DFT results

| Crystal | Symmetry | Functional | Result |
|---|---|---|---|
| SrEu2Cl6 | P-62m | r2SCAN+U, with Eu²⁺ and U = 5 eV | position of the lowest empty 4f level by r2SCAN+U 11.9 eV; position of the highest filled 4f level by r2SCAN+U 1.5 eV |
| LiWOF2 | P1 | r2SCAN+rVV10 | calculated band gap 0.62 eV |